First-principles data

According to one-shot HSE06 on r²SCAN+rVV10 orbitals and geometries, a Pca2_1 Hf0.5Zr0.5O2 (100) slab in vacuum (6 cation layers) (polar axis c, Hf and Zr in alternate planes, with 1 × (3 O replaced by 2 N) on each face per 26 Å² cell) (remark: not checked against measurements; the k-mesh can miss a band edge) has a bulk-based EA of the positively polarized surface of 2.96 eV and an electron affinity (EA) based on the bulk conduction band edge, on the face with negative polarisation charge of 3.21 eV.
According to r²SCAN+rVV10, a Pca2_1 ZrO2 (110) slab in vacuum (8 cation layers) (polar axis: c, surface substitution: one O by 2 F, substitutions per face: 3, cell area: 37 Å²) (remark: not checked against measurements; it may have no barrier to the lower form; only metastable; the k-mesh can miss a band edge) has an electron affinity (E_vac − bulk EC), higher-E_vac face of 5.25 eV and an EA (bulk band edge, lower-vacuum-level surface) of 5.13 eV.
At the HSE06 on r²SCAN+rVV10 geometries level, a free-standing HfO2 slab (parent phase: monoclinic P21/c, orientation: (001), cation layers: 6) (1 × (O → NH) per face per cell, cell area 26 Å²) (remark: not checked against measurements; sensitive to the arrangement of H; the k-mesh can miss a band edge) shows an Eea relative to the bulk conduction-band edge (mean of both sides) of 1.81 eV.